r2SCAN+rVV10 with HSE06 band edges run on ZnTe (zinc telluride) in F-43m, cubic, hydrogen dopant on a tellurium site (H_Te) finished: ZPL (e⁻ capture at q = 0) = 1.47 eV, Franck-Condon shift dFC for capture of an electron by a center of charge 0 = 1.22 eV
r2SCAN+rVV10 with HSE06 band edges run on Cu3Ga3Te4Se2 in C2, monoclinic, fluorine dopant on a selenium site (F_Se), under growth conditions most conducive to the defect, on the 2a site at (0, 0.25, 0) finished: defect formation energy E^f for a mid-gap Fermi level = 1.87 eV
r2SCAN with HSE06 band edges run on RuSi4P4 in P1, triclinic, sulfur dopant on a phosphorus site (S_P), 1a site at (0.16, 0.02, 0.32) (remark: further charges may be stable) finished: (+/-) charge transition level above the VBM = 1.93 eV, (+/-) charge transition level below the CBM = 0.32 eV
hybrid DFT (HSE06) run on InGa2AlO6(100) surface in C2/c, monoclinic, Ga termination above O, from the bulk band edges finished: ionisation energy = 8.6 eV
DFT (r2SCAN) run on Sc2HfN2 in R-3m, (0001) surface, ending in Sc over N finished: vacuum work function = 3.8 eV
r2SCAN with HSE06 band edges run on TaRuAs in F-43m, cubic, tin dopant on an arsenic site (Sn_As), Δμ at the growth limit of lowest defect ΔHf finished: defect formation energy at the valence band maximum (q = 0) = 1.33 eV, defect formation energy at the valence band maximum (q = -1) = 1.34 eV
r2SCAN+rVV10 run on Eu3Al2As4(10-1) surface in C2/c, monoclinic, Al termination above EuAs finished: E_surf = 0.7 J m-2
r2SCAN with HSE06 band edges run on ordered Ge0.25Si0.75 in P-4m2, tetragonal, nitrogen dopant on a germanium site (N_Ge) finished: ZPL (e⁻ capture at q = +1) = 0.69 eV, Franck-Condon shift dFC for capture of an electron by a center of charge +1 = 0.45 eV, mean phonon energy Eph for capture of an electron by the +1 charge state = 14 meV, lower-bound estimate of the Huang–Rhys parameter S for electron trapping in charge state +1 = 32.7, classical barrier for nonradiative electron capture in the +1 charge state = 0.03 eV
DFT (r2SCAN) run on BaAu5 in P6/mmm, (10-10) surface, ending in half a plane of Au over 2 Au finished: vacuum work function = 4.8 eV
DFT (r2SCAN) run on Ti2GaC MAX phase in P63/mmc, (10-10) surface, ending in Ti2Ga over 2 C finished: vacuum work function = 3.6 eV
hybrid DFT (HSE06) run on Zn4SeS3 in R3m, interstitial S finished: (+/0) charge transition level above the VBM = 0.10 eV, (+/0) charge transition level below the CBM = 2.62 eV
DFT (r2SCAN) run on CdSiN2(101) surface in I-42d, tetragonal, a half layer of N termination above Cd, from the bulk band edges finished: conduction band minimum below the vacuum level = 2.9 eV
r2SCAN with HSE06 band edges run on Mg6SeS5 in C2/m, monoclinic, europium dopant on a magnesium site (Eu_Mg), 8j site at (0.24, 0.33, 0.75) finished: number of unpaired spins in charge state +1 = 6, number of unpaired spins in charge state 0 = 7
hybrid DFT (HSE06) run on SeS (selenium monosulfide) in Fddd, orthorhombic, (133) facet, SeS termination above SeS and SeS, from the bulk band edges finished: ionisation energy = 5.6 eV
DFT (r2SCAN) run on ZB gallium monoarsenide, sulfur–magnesium complex (S_As–Mg_Ga) finished: binding energy Eb (Mg_Ga′ + S_As^• ⇌ (Mg_Ga–S_As)^×, isolated defects minus complex) = 0.81 eV
DFT (r2SCAN) run on Ta3W in Cmcm, (110) surface, ending in TaW over 2 Ta finished: E_surf = 3.2 J m-2